MACE-MPA-0 (machine-learned potential) gives ScV2N2 (Immm) a lowest ω_opt(Γ) (< 0 if imaginary) of 156.2 1/cm.